First-principles data

r2SCAN predicts that Mg7(HPO4)4(PO4)2 (P-1) has an incompressibility of 106 GPa.

r2SCAN gives NbMnGa$_2$ (P4/mmm, #123) an incompressibility of 132 GPa.

r2SCAN gives SbO(SO4) (P-1) an incompressibility of 50 GPa.

r2SCAN predicts that TaIrZn (P$\bar{6}$2m, #189) has an incompressibility of 234 GPa.